Simulation summary

amorphous In-Ga-Zn oxide (In:Ga:Zn = 1:3:2), O atom (neighbours Ga at 1.87 Å (which has 4 O), Ga at 1.89 Å (6 O), In at 2.11 Å (5 O); 2.99 Å from the defect) at an O vacancy holding one H (charge -1; as H on metal; the missing O was bonded to 2 Ga and 1 Zn; nearest metals Zn at 1.9 Å, Ga at 2.0 Å, Ga at 2.7 Å, Ga at 3.2 Å and In at 3.4 Å) / r2SCAN ΔSCF (remark: not checked against measurements; a learned potential made the glass; metals trap two of the electrons, and in HSE06 such forms are almost never as stable as charge +1; without the cell's charged background, about 0.2 eV higher per unit of positive charge) / O 1s binding energy relative to the average for oxygen in the defect-free film: -0.14 eV
dissociative electron capture by gaseous InClI2 to give InI2⁻ and atomic chlorine / ωB97M-V//ωB97X-D3(BJ) (remark: not checked against measurements) / 0 K thermochemical limit for the reaction: 0.35 eV
4H-SiC, copper at the silicon position, 4H polytype, charge +1, spin 1, on the hexagonal site of Si, about C1 symmetry, nucleus: Si with 4 C at 1.87 to 1.89 Å, 1.87 Å from the atom with the most spin / hybrid DFT (HSE06) (remark: the isotropic part lacks core polarization) / Fermi-contact hyperfine coupling a for silicon-29: 9.22 MHz / anisotropic HF interaction constant b for ²⁹Si (defined by A∥ = a + 2b): -0.36 MHz
cleavage of the Si–Si bond in the Si cluster model Si(SiH3)2(OH)-SiH3 by aqueous HF2⁻, no further explicit waters, etchant at 1 mol/L, associative path / ωB97M-V/SMD//B3LYP-D4 (remark: this method missed its lab check; with so few waters the separated reactants lie too high, so the etchant seems too reactive) / electronic energy change on forming the reactant complex from the isolated reactants: -34.1 kJ/mol / TS1 electronic energy relative to infinitely separated reactants (Si-F bond forming, H transferring): 8.2 kJ/mol / electronic energy of the adduct intermediate relative to the separated reactants: -25.3 kJ/mol / electronic energy of the second transition state relative to the separated reactants (Si-Si breaks and 2 H transfers): 22.1 kJ/mol / electronic energy ΔE of the product complex referenced to the free reactants: -154.4 kJ/mol
α-quartz SiO2(0001) with 9.7 geminal silanols per nm², then modified (OH replaced by F: 6.3 per nm²), recoil ejection of SiF2 from the surface, COM kick to SiF2 along the outward normal, E_recoil = 17.77 eV, 2 Si-O bonds to slab, group's Si at depth 1.28 Å from topmost atom, A_cell = 1.44 nm², T = 0 K, one run / r2SCAN molecular dynamics (remark: may be off, as the trajectory didn't conserve energy well) / magnetisation integrated within the SiF2 group's atomic spheres at t = 7.51 fs: 0.00 μ_B / magnetisation integrated within the SiF2 group's atomic spheres at t = 16.49 fs: 0.00 μ_B / magnetisation integrated within the SiF2 group's atomic spheres at t = 26.23 fs: 0.00 μ_B / magnetisation integrated within the SiF2 group's atomic spheres at t = 42.73 fs: 0.00 μ_B / magnetisation integrated within the SiF2 group's atomic spheres at t = 84.73 fs: 0.00 μ_B / magnetisation integrated within the SiF2 group's atomic spheres at t = 200.23 fs: 0.00 μ_B
P–Cu pair (neutral atoms, isolated), lowest-lying state found, taken as positive with the positive pole at Cu / scalar-relativistic r2SCAN / μ(R = 1.8 Å): 2.49 D / μ(R = 2 Å): 2.64 D
SnF4(001) surface, reaction Sn(CH3)3* + F* → Sn vacancy + SnF(CH3)3(g) at a top Sn atom (originally bonded to 6 F), cell area 1.65 nm² / RPBE//r2SCAN+rVV10 (remark: not checked against measurements; a state may be metastable) / desorption energy of the volatile etch product: 1.03 eV
gaseous SnCl3(hmds), hmds: bis(trimethylsilyl)amido / PBE0-D3(BJ) / dipole moment: 3.50 D / HOMO eigenvalue: -7.56 eV / calculated HOMO–LUMO gap: 5.28 eV / ZPE: 612.0 kJ/mol / S°_298: 658 J/(mol K) / harmonic wavenumber of the strongest infrared band: 925 1/cm
the aqueous reaction H2O2 + GeCl(OH)2(OGeH3) → GeCl(OH)2(OOH) + GeH3(OH), undissociated molecules at 1 mol/L in pure water, no explicit solvent / ωB97M-V/C-PCM//B3LYP-D4 (remark: checked against only a few measurements) / change in Gibbs energy on reaction at 25 °C: 22.8 kJ/mol
hydroxylated monoclinic HfO2(-111), with 2.3 terminal OH and 2.3 bridging OH per nm², F atom (bonded to C; one of 6 alike) of intact adsorbed octafluorocyclobutane, coverage 0.76 per nm² / r2SCAN ΔSCF on r2SCAN+rVV10 geometries (remark: its lab check passed, but had no case like this) / F 1s core ionization energy (relative to the vacuum level of the surface with no adsorbate, calibrated using one experimental peak): 694.31 eV
bare TiN(100), reaction MoCl5 → MoCl4* + Cl* at a full inhibitor layer of hexafluoroacetylacetone (enol) (bound by Hhfac → C5HO2F6* + ½ H2; 2.8 per nm²), 1.78 nm² cell / r2SCAN+rVV10 (remark: not checked against measurements; an unconfirmed saddle) / transition-state energy relative to the separated reactants: -0.02 eV / change in transition-state energy on inhibition, inhibited minus uninhibited, most favourable site on each surface: 5.61 eV
bcc Ta, substitutional scandium atom / DFT-PBEsol (remark: this method missed its lab check) / one third of the trace of the isotropic elastic dipole tensor, Tr(P)/3 (positive if the defect expands the lattice): 4.0 eV
bare C54-TiSi2(001), inhibitor layer of butylphosphonic acid (bound by BuPO3H2 → PC4H10O3* + H*), 1.57 nm² cell / optB88-vdW//r2SCAN+rVV10 (remark: r2SCAN+rVV10 missed its lab check on layers' densities and losses; sensitive to the site; the slab has a lower form) / mean reaction energy of the molecules added between 0 and 0.6 per nm²: -3.50 eV / mean reaction energy of the molecules added between 0.6 and 1.3 per nm²: -3.64 eV / mean reaction energy of the molecules added between 1.3 and 1.9 per nm²: -3.16 eV / mean reaction energy of the molecules added between 1.9 and 2.6 per nm²: -3.18 eV / mean reaction energy of the molecules added between 2.6 and 3.2 per nm²: -2.98 eV / mean reaction energy of the molecules added between 3.2 and 3.8 per nm²: -2.54 eV
gaseous [CoI2]2 / r2SCAN-D4//PBE0-D3(BJ) (remark: a ground state's spin is unsure) / energy of the septet relative to the singlet: 6.2 kJ/mol
Al (Fm-3m), substitutional Cu on the Al site at the 1/2⟨110⟩ 60° dislocation, Burgers vector b = 1/2⟨110⟩, ξ = ⟨110⟩, glide on (111), linear defect density of 1 per 8.5 Å / r2SCAN on PBEsol geometries (remark: this method missed its lab check) / Eb to the dislocation, positive if attractive: 0.21 eV
Ti-doped m-ZrO2 (P21/c), 37.5 cat% Ti, zero stress, one Zr20Ti12O64 special quasirandom structure (SQS) / r2SCAN+rVV10 / effective coordination number of titanium: 5.8 / mean bond length around Ti: 1.990 Å / effective coordination number of zirconium: 6.6 / mean bond length around Zr: 2.123 Å / effective coordination number of oxygen: 3.2 / mean bond length around O: 2.071 Å
substitutional Cl at the Zr site 4.6 Å below the Si-terminated ZrSi2(021) surface, axes c < a < b, Cl relaxes off the site / BEEF-vdW on rescaled rev-vdW-DF2 geometries (remark: the same calculation in rev-vdW-DF2 missed its lab check on pure metals) / formation energy of substitutional Cl on the Zr site relative to HCl(g) − 1/2 H2(g) and Zr(s): 5.61 eV
bare W(110) surface, reaction Hf(NMe2)4 → C8H23HfN4* + H* (by C-H scission; Hf(NMe2)4 = tetrakis(dimethylamido)hafnium) at a full inhibitor layer of C6H6 (bound by C6H6 → C6H5* + ½ H2; 2.7 per nm²), supercell area of 1.48 nm² / r2SCAN+rVV10 / C–H distance between the reacting atoms in the transition state: 2.36 Å / H–W distance between the reacting atoms in the transition state: 1.79 Å / C–W distance between the reacting atoms in the transition state: 3.94 Å
H3O⁺-mediated Si–O bond hydrolysis in Si(OH)F2–OSiH3 (SiO2 cluster model) in aqueous solution, 3 extra explicit H2O, [etchant] = 1 M, associative pathway / DLPNO-CCSD(T)/CBS//B3LYP-D4 plus ωB97M-V/SMD solvation (remark: this method missed its lab check; probably too high, as the hydronium must stay beside the bond) / Gibbs free energy of the reactant complex relative to the separated reactants at 25 °C: 40.1 kJ/mol / ΔG of TS1 for Si-O bond formation at 25 °C with respect to the separate reactants: 64.8 kJ/mol / free energy of intermediate 1 (adduct) at 25 °C with respect to the separated reactants: 59.1 kJ/mol / G(TS2) − G(separated reactants) for H transfer at 25 °C: 82.8 kJ/mol / relative Gibbs energy of the adduct INT2 (25 °C, separated reactants as zero): 78.1 kJ/mol / Gibbs free energy of the third intermediate (adduct) relative to the separated reactants at 25 °C: 78.0 kJ/mol
amorphous Si3N4, surface groups: 4.3 NH2/nm² + 4.3 NH/nm², tricarbonyl(1,3-cyclohexadiene)ruthenium adsorbed, supercell area of 1.16 nm² / transition-state theory on rev-vdW-DF2//r2SCAN+rVV10 (remark: not checked against measurements; one patch of a glass that a learned potential made; the slab has a lower form) / molecular desorption activation energy from the local Arrhenius slope at 250 °C: 0.58 eV / log10 of the molecular desorption rate constant in s⁻¹ at 150 °C: 10.8 / log10 of the molecular desorption rate constant in s⁻¹ at 250 °C: 12.2 / log10 of the molecular desorption rate constant in s⁻¹ at 350 °C: 13.0
tetragonal (P42/nmc) ZrO2 with Sr on 3.12% of the cation sites and compensating vacancies on 1.56% of the O sites, clamped to the polar phase's (001) plane at -1% biaxial strain, in its own lowest orientation, one quasi-random Zr31SrO63 cell / r2SCAN+rVV10 (remark: not checked against measurements) / smallest pseudocubic lattice constant: 5.015 Å / intermediate pseudocubic lattice parameter: 5.120 Å / maximum pseudocubic lattice parameter: 5.229 Å
the reaction NH2* + O* → NH* + OH* on Ni(111) / harmonic transition-state theory on r2SCAN+rVV10//rev-vdW-DF2 (remark: the same calculation in rev-vdW-DF2 missed its lab check on barriers) / log10 of the forward rate coefficient in s⁻¹ per surface site at 200 °C, for unit coverages of the reactants: 5.6 / log10 of the forward rate coefficient in s⁻¹ per surface site at 300 °C, for unit coverages of the reactants: 6.9 / log10 of the forward rate coefficient in s⁻¹ per surface site at 400 °C, for unit coverages of the reactants: 7.8 / 300 °C reverse rate constant per site at unit coverages, log10(k/s⁻¹): 4.2
rhombohedral InGaZnO4 (R3m) with Ca substituting for 11.1% of the Zn (1.4×10²¹ dopants per cm³), layered Ga/Zn ordering, periodically repeated neutral impurities, r2SCAN lattice of the pure host crystal, spin-orbit coupling not included / DFT (r2SCAN) (remark: not checked against measurements) / host-band free-carrier density normalised to the dopant density: 0.00
wet-chemical oxidation by aqueous HO2⁻ of the Ge-H bond in GeF3-H, 1 M etchant, +3 explicit H2O, multi-step oxidation / PBE0-D3(BJ)/SMD//B3LYP-D4 (remark: this method missed its lab check) / Gibbs free energy of the reactant complex relative to the separated reactants at 25 °C: 31.3 kJ/mol / free energy of intermediate 1 (adduct) at 25 °C with respect to the separated reactants: -1.2 kJ/mol / free energy at 25 °C of the second activated complex (4 hydrogen transfers) relative to the sum of the individual reactant free energies: 2.4 kJ/mol / relative Gibbs energy of the adduct INT2 (25 °C, separated reactants as zero): -59.1 kJ/mol / free energy of the Ge–O bond-forming transition state TS3 relative to the isolated reactants at 25 °C: -44.9 kJ/mol / Gibbs free energy of the third intermediate (adduct) relative to the separated reactants at 25 °C: -47.7 kJ/mol